Computed values

Compound	Space group	Functional	Result
NiAu3Zn	Cmcm	r²SCAN	Bader volume averaged over Ni sites 11.2 Å^3; Bader volume averaged over Au sites 18.2 Å^3; Bader volume averaged over Zn sites 10.5 Å^3
Hf2NbFe	P4/mmm	r²SCAN	Bader volume averaged over Hf sites 15.7 Å^3; Bader volume averaged over Nb sites 22.3 Å^3; Bader volume averaged over Fe sites 17.8 Å^3